{"compound": "clean Ta(110) surface", "system": "surface Ta atom (bonded to 10 Ta, and to Ta of the adsorbate; 0.3 Å below the adsorbate-free surface's top heavy atom) beside the adsorbed product of the step TaCl5 → TaCl4* + Cl*, adsorbed at a surface density of 0.81 × 10¹⁴ per cm²", "method": "r²SCAN+rVV10", "remark": "the product may have lower forms", "minimum Ta–Ta bond length [Å]": 2.62, "maximum bond distance r_max(Ta–Ta) [Å]": 3.32, "tantalum–tantalum bond length to the adsorbed species [Å]": 2.45}